With DFT-r2SCAN, we obtain for Fe5Ga2Si (I4/mmm) a bulk modulus K of 155 GPa.
Calculations on Ni2Pd6B (Pmmm) with DFT-r2SCAN yield a bulk modulus K of 182 GPa.
With DFT-r2SCAN, we obtain for YSc$_3$Fe$_6$Si$_2$ (P3m1) a bulk modulus K of 119 GPa.
With DFT-r2SCAN, we obtain for WBe$_2$C$_2$ (P6$_3$/mmc) a bulk modulus K of 290 GPa.
With DFT-r2SCAN, we obtain for Ni$_4$AlSi$_3$ (R3) a bulk modulus K of 199 GPa.
With r2SCAN+U, we obtain for NiFeO$_2$(OH)$_2$ (Cc) a bulk modulus K of 142 GPa.
With r2SCAN+rVV10, we obtain for ZrTe$_2$ (P6$_3$/mmc) a bulk modulus K of 29 GPa.
Calculations on Zr$_2$CrMn$_2$Pd$_{13}$ (P$\bar{6}$2m) with DFT-r2SCAN yield a bulk modulus K of 167 GPa.
Calculations on NaRaP (P6$_3$/mmc) with DFT-r2SCAN yield a bulk modulus K of 33 GPa.
Calculations on HfMo$_4$C$_5$ (R$\bar{3}$m) with DFT-r2SCAN yield a bulk modulus K of 336 GPa.
Calculations on half-Heusler YAuSn with DFT-r2SCAN yield a bulk modulus K of 89 GPa.
With DFT-r2SCAN, we obtain for YMnFeB$_2$ (I$\bar{4}$m2) a bulk modulus K of 126 GPa.
With r2SCAN+U+rVV10, we obtain for Li2CrSi4O10 (P-1) a bulk modulus K of 57 GPa.
In the lab, BaFeSi4O10 (gillespite I (tetragonal), P4/ncc) shows a bulk modulus of 62 GPa (single crystal, isothermal, static compression). With r2SCAN+U, we obtain for gillespite II (BaFeSi$_4$O$_{10}$) a bulk modulus K of 57 GPa.
With DFT-r2SCAN, we obtain for Fe$_2$HfO$_5$ (Cmcm) a bulk modulus K of 172 GPa.
Calculations on CrMn4C3 (Cmcm) with DFT-PBEsol yield a bulk modulus K of 213 GPa.
Calculations on MgBe$_8$C$_3$N$_2$ (P$\bar{3}$m1) with r2SCAN+rVV10 yield a bulk modulus K of 202 GPa.
With r2SCAN+U, we obtain for Cu$_2$NiHfO$_6$ (R3) a bulk modulus K of 192 GPa.
With DFT-PBEsol, we obtain for ZrCoPdIn (F$\bar{4}$3m) a bulk modulus K of 155 GPa.
With DFT-PBEsol, we obtain for Co$_5$Rh$_6$Al$_5$ (Pmma) a bulk modulus K of 220 GPa.
With r2SCAN+U+rVV10, we obtain for Cu$_2$OF$_2$ (C2/c) a bulk modulus K of 125 GPa.
With DFT-r2SCAN, we obtain for YFeGe (P4/nmm) a bulk modulus K of 95 GPa.
Calculations on spinel Y$_2$MgS$_4$ with DFT-r2SCAN yield a bulk modulus K of 67 GPa.
Calculations on Li$_7$Mn$_9$Rh$_7$O$_{32}$ (Cm) with r2SCAN+U yield a bulk modulus K of 131 GPa.
With DFT-r2SCAN, we obtain for TiMnCo4Ge2 (P4/mmm) a bulk modulus K of 203 GPa.
Calculations on ordered Ta$_{0.5}$Nb$_{0.5}$O$_2$ (I4$_1$md) with DFT-r2SCAN yield a bulk modulus K of 264 GPa.
With DFT-r2SCAN, we obtain for Na$_2$NiTi$_6$N$_9$ (C2/m) a bulk modulus K of 180 GPa.
Calculations on TiBe$_3$O (P3) with DFT-r2SCAN yield a bulk modulus K of 144 GPa.
Calculations on LuFe6Co4Si2 (Immm) with DFT-r2SCAN yield a bulk modulus K of 161 GPa.
Calculations on V$_2$P (Pnnm) (spin-restricted) with DFT-r2SCAN yield a bulk modulus K of 209 GPa.
Calculations on RhHgCd (Pmmm) with r2SCAN+rVV10 yield a bulk modulus K of 110 GPa.
With DFT-r2SCAN, we obtain for Co15Ni2Pd (P-62m) a bulk modulus K of 223 GPa.